crystal & functional & remark & breaking Ru-O bond distance at the TS [Å] & O-H bond length in the transition state (forming bond) [Å] & TS imaginary mode frequency with a frozen slab (absolute value) [1/cm] & net Bader charge on the adsorbate in the activated complex [e] & change in forward activation energy on including zero-point energy [eV] \\
\hline
RuO$_{3}$(OH)* + H* -> RuO$_{3}$* + H$_{2}$O* on Ru (10$\bar{1}$1) & rev-vdW-DF2 & the saddle is only one stage's, and another may be higher; the barrier may be far too high, as the path may not begin at the reactant's lowest pose; the path may not begin at the reactant's pose; DFT didn't follow the whole path & 1.99 & 1.49 & 803 & -1.84 & -0.08 \\